Computed values

Formula	Symmetry	Case	Functional	Remark	Result
Ti3Nb3Al10	Cmmm	Zr substituting for Nb (next to 12 Al), 1 in 6	SOGGA	-	DOS within ~0.4 eV of E_F 0.550 states/eV per atom
Rh4Cu5	I4/mmm, #139	neutral N interstitial (N_i), 27-atom cell	AM05	-	DOS within ~0.4 eV of E_F 0.990 states/eV per atom
Au2Ag	Pnma, #62	neutral Au vacancy (VAu) (site 2 of 2), 24-atom cell	r²SCAN	-	DOS within ~0.4 eV of E_F 0.253 states/eV per atom
delta1-molybdenum mononitride	-	Sc dopant on a Mo site (ScMo), 12.5% Sc	r²SCAN	-	DOS within ~0.4 eV of E_F 0.435 states/eV per atom
Hf3Si2	P4/mbm, #127	Ga dopant on a Hf site (GaHf) (4-fold site), 1 in 18	vdW-DF3-opt2	-	DOS within ~0.4 eV of E_F 0.578 states/eV per atom
Zr3Rh2PdAl2In	Amm2, #38	-	r²SCAN	-	DOS within ~0.4 eV of E_F 0.453 states/eV per atom; excess enthalpy over a mechanical mixture of P-62m Zr3Rh2PdAl3 and P-62m Zr3Rh2PdIn3 -3.882 meV per atom
TaVSi	P-62m, #189	-	LDA	-	DOS within ~0.4 eV of E_F 0.983 states/eV per atom; spin polarisation in the vicinity of the Fermi level -0.65 %; largest local spin magnetic moment μ_spin 0.140 μB
Mn2Fe4PdNi5	P2/m	Cr substituting for Mn, 1 in 4	PBEsol	doubtful	DOS within ~0.4 eV of E_F 0.983 states/eV per atom; spin polarisation in the vicinity of the Fermi level -11.15 %; total magnetic moment per cell 32.19 μB; largest local spin magnetic moment μ_spin 2.983 μB
IrCuB	Fdd2, #43	neutral Cu vacancy (VCu), 24-atom cell	HSE06	-	DOS within ~0.4 eV of E_F 0.171 states/eV per atom
Sc4PdGa3	Pmm2, #25	-	r²SCAN	-	DOS within ~0.4 eV of E_F 0.694 states/eV per atom
B2 TiRu	Pm-3m	Cu substituting for Ru, 1 in 16	r²SCAN	-	DOS within ~0.4 eV of E_F 0.342 states/eV per atom
Zr4NiZn3	P4/mmm, #123	Hg dopant on a Zn site (HgZn) (site 2 of 2), 1 in 12	r2SCAN+SOC	-	DOS within ~0.4 eV of E_F 0.770 states/eV per atom
Y2GaSi2	P4/mbm, #127	Sn dopant on a Ga site (SnGa), 1 in 6	HSE06	-	DOS within ~0.4 eV of E_F 0.309 states/eV per atom
Sr3Pt4Ge2	C2/m	La substituting for Sr (12-fold site), 1 in 9	WC	-	DOS within ~0.4 eV of E_F 0.437 states/eV per atom
InB4N4P	R3m, #160	neutral N on the P site (NP), 40-atom cell	HSEsol	-	DOS within ~0.4 eV of E_F 0.105 states/eV per atom
SnGe5	P-4m2, #115	P dopant on a Ge site (PGe) (site 3 of 6), 1 in 20	r²SCAN	-	DOS within ~0.4 eV of E_F 0.151 states/eV per atom
Ca4In2O	I41/amd, #141	Pb dopant on a Ca site (PbCa) (13-fold site), 1 in 16	HSE06	-	DOS within ~0.4 eV of E_F 0.274 states/eV per atom
TaSiC2	Cm	-	r2SCAN+SOC	-	DOS within ~0.4 eV of E_F 0.307 states/eV per atom
Ga3AlN3As	Pm, #6	neutral Ga vacancy (VGa) (site 1 of 6), 32-atom cell	r2SCAN+D4	-	DOS within ~0.4 eV of E_F 0.114 states/eV per atom
SrPd2Bi2	P-1, #2	neutral Sr on the Bi site (SrBi) (4-fold site), 30-atom cell	r2SCAN+rVV10+SOC	-	DOS within ~0.4 eV of E_F 0.459 states/eV per atom
SrMg9Y2	R-3m, #166	-	AM05	-	DOS within ~0.4 eV of E_F 0.857 states/eV per atom
Zr2Ni2P3	P-1, #2	Al dopant on a Ni site (AlNi) (site 1 of 2), 1 in 8	EV93	-	DOS within ~0.4 eV of E_F 0.413 states/eV per atom
copper germanium telluride	Cm, #8	Co dopant on a Cu site (CoCu), 1 in 10	r2SCAN+rVV10	-	DOS within ~0.4 eV of E_F 0.206 states/eV per atom; spin polarisation in the vicinity of the Fermi level -3.37 %; total magnetic moment per cell 2.028 μB; largest local spin magnetic moment μ_spin 1.928 μB
LaRhGa	P4/nmm, #129	neutral Rh on the La site (RhLa), 24-atom cell	r2SCAN+D3(BJ)-ATM	-	DOS within ~0.4 eV of E_F 0.627 states/eV per atom